Simulation summary

Be on Ga's site next to In on Ga's site in beta-Ga2O3 (space group C2/m) (charge +1, spin 1, on the Ga site with 4 O at a mean 1.84 Å and the Ga site with 6 O at a mean 2.00 Å, about C1 symmetry) was studied in hybrid DFT (HSE06), where its sum of Be atomic spin populations equals -0.01 electrons, its sum of Ga atomic spin populations equals -0.03 electrons, its sum of In atomic spin populations equals 0.00 electrons and its sum of O atomic spin populations equals 2.05 electrons. Magnesium on a lattice site adjacent to beryllium on a lattice site in C (space group Fd-3m) (net charge +1, electron spin 1/2, roughly Cs local symmetry) was studied in r2SCAN on HSE06 geometries, where its sum of Be atomic spin populations equals 0.00 electrons, its sum of C atomic spin populations equals 0.95 electrons and its sum of Mg atomic spin populations equals 0.05 electrons. Be on Ga's site next to interstitial F in wurtzite GaN (space group P63mc) (charge -1, spin 1/2, about Cs symmetry) was studied in PBEsol on HSE06 geometries, where its sum of Be atomic spin populations equals 0.00 electrons, its sum of F atomic spin populations equals 0.12 electrons, its sum of Ga atomic spin populations equals 0.02 electrons and its sum of N atomic spin populations equals 0.86 electrons. Scandium on the silicon site adjacent to beryllium on the silicon site in 4H-SiC (space group P6₃mc) (4H, charge state -2, S = 1/2, hexagonal and quasi-cubic Si sites, approximately Cs symmetry) was studied in PBEsol on HSE06 geometries, where its sum of Be atomic spin populations equals 0.01 electrons, its sum of C atomic spin populations equals 0.82 electrons, its sum of Sc atomic spin populations equals 0.10 electrons and its sum of Si atomic spin populations equals 0.06 electrons. Within hybrid DFT (HSE06), beryllium on a lattice site in Si (net charge -1, electron spin 1/2, roughly Cs local symmetry) (remark: probably depends on the cell's size) is found to have a sum of Be atomic spin populations of 0.12 electrons and a sum of Si atomic spin populations of 0.88 electrons.